YMgPb (I4/mmm) | DFT (PBEsol) | logarithmic mean energy of the phonons that couple 13.1 meV | product of λ and the phonons' mean square energy 51 meV²
TlInBi (P6_3/mmc) | DFT (PBEsol) | logarithmic mean energy of the phonons that couple 5.1 meV | London penetration depth without defects 48 nm | coherence length without defects 138 nm | spread of the superconducting gap over the Fermi surface 29 % | product of λ and the phonons' mean square energy 43 meV²
CaLa3P2Te2 (R-3m) | DFT (PBEsol) | logarithmic mean energy of the phonons that couple 17.4 meV | product of λ and the phonons' mean square energy 58 meV²
CoCuBe2 (P4/mmm) | DFT (r2SCAN) | logarithmic mean energy of the phonons that couple 33.4 meV | product of λ and the phonons' mean square energy in r2SCAN 320 meV²
ScBeSi (P4/nmm) | DFT (PBEsol) | logarithmic mean energy of the phonons that couple 26.0 meV | London penetration depth without defects 58 nm | coherence length without defects 718 nm | product of λ and the phonons' mean square energy 471 meV²
Zr3Zn (P4/mmm) | DFT (PBEsol) | logarithmic mean energy of the phonons that couple 11.2 meV | London penetration depth without defects 58 nm | coherence length without defects 66 nm | spread of the superconducting gap over the Fermi surface 28 % | product of λ and the phonons' mean square energy 164 meV²
zirconium silicon sulfide (P4/nmm) | DFT (PBEsol) | logarithmic mean energy of the phonons that couple 29.7 meV | product of λ and the phonons' mean square energy 136 meV²
LiMg2Pt (Fm-3m) | DFT (PBEsol) | logarithmic mean energy of the phonons that couple 14.5 meV | product of λ and the phonons' mean square energy 149 meV²
Ca2N (R-3m) | DFT (PBEsol) | logarithmic mean energy of the phonons that couple 27.8 meV | product of λ and the phonons' mean square energy 112 meV²
BaCu (P63/mmc) | DFT (PBEsol) | logarithmic mean energy of the phonons that couple 8.3 meV | product of λ and the phonons' mean square energy 20 meV²
Rh3TlSn2 (P6/mmm) | DFT (PBEsol) | logarithmic mean energy of the phonons that couple 11.8 meV | product of λ and the phonons' mean square energy 58 meV²
LiTa2S4 (P-3m1) | DFT (PBEsol) | logarithmic mean energy of the phonons that couple 18.2 meV | London penetration depth without defects 87 nm | coherence length without defects 472 nm | product of λ and the phonons' mean square energy 251 meV²
sodium auride (R-3m) | DFT (PBEsol) | logarithmic mean energy of the phonons that couple 7.5 meV | product of λ and the phonons' mean square energy 30 meV²
Ca2C (C2/m) | DFT (PBEsol) | logarithmic mean energy of the phonons that couple 19.1 meV | product of λ and the phonons' mean square energy 365 meV²
Li2HgSn (Fm-3m) | DFT (PBEsol) | logarithmic mean energy of the phonons that couple 6.1 meV | London penetration depth without defects 35 nm | coherence length without defects 233 nm | spread of the superconducting gap over the Fermi surface 38 % | product of λ and the phonons' mean square energy 171 meV²
ScMg6 (R-3m) | DFT (PBEsol) | logarithmic mean energy of the phonons that couple 13.6 meV | product of λ and the phonons' mean square energy 124 meV²
thorium monotelluride (P-6m2) | DFT (PBEsol) | logarithmic mean energy of the phonons that couple 8.4 meV | product of λ and the phonons' mean square energy 26 meV²
TiWC2 (R-3m) | DFT (PBEsol) | logarithmic mean energy of the phonons that couple 20.8 meV | London penetration depth without defects 47 nm | coherence length without defects 58 nm | spread of the superconducting gap over the Fermi surface 52 % | product of λ and the phonons' mean square energy 1101 meV²
ScZrRhPd (F-43m) | DFT (PBEsol) | logarithmic mean energy of the phonons that couple 9.3 meV | London penetration depth without defects 49 nm | coherence length without defects 93 nm | spread of the superconducting gap over the Fermi surface 52 % | product of λ and the phonons' mean square energy 119 meV²
Ir2BeSi (Fm-3m) | DFT (PBEsol) | logarithmic mean energy of the phonons that couple 12.0 meV | product of λ and the phonons' mean square energy 98 meV²
YIr2BeSi (I4mm) | DFT (PBEsol) | logarithmic mean energy of the phonons that couple 18.8 meV | product of λ and the phonons' mean square energy 273 meV²
HfRhSi (Pnma) | DFT (PBEsol) | logarithmic mean energy of the phonons that couple 16.6 meV | London penetration depth without defects 84 nm | coherence length without defects 88 nm | spread of the superconducting gap over the Fermi surface 35 % | product of λ and the phonons' mean square energy 283 meV²
BaAuGe (P-6m2) | DFT (PBEsol) | logarithmic mean energy of the phonons that couple 7.5 meV | London penetration depth without defects 71 nm | coherence length without defects 41 nm | spread of the superconducting gap over the Fermi surface 63 % | product of λ and the phonons' mean square energy 93 meV²
Ti2GaN MAX phase | DFT (PBEsol) | logarithmic mean energy of the phonons that couple 28.5 meV | product of λ and the phonons' mean square energy 376 meV²
Rh3H8 (Pm-3m) | DFT (PBEsol) | logarithmic mean energy of the phonons that couple 38.0 meV | London penetration depth without defects 68 nm | coherence length without defects 30 nm | spread of the superconducting gap over the Fermi surface 47 % | product of λ and the phonons' mean square energy 4591 meV²
LiPd2Si (Fm-3m) | DFT (PBEsol) | logarithmic mean energy of the phonons that couple 13.6 meV | London penetration depth without defects 32 nm | coherence length without defects 916 nm | spread of the superconducting gap over the Fermi surface 79 % | product of λ and the phonons' mean square energy 189 meV²
NbMoCo (Fmmm) | DFT (PBEsol) | logarithmic mean energy of the phonons that couple 18.4 meV | London penetration depth without defects 68 nm | coherence length without defects 44 nm | spread of the superconducting gap over the Fermi surface 40 % | product of λ and the phonons' mean square energy 299 meV² | depairing current density without defects 49 MA/cm²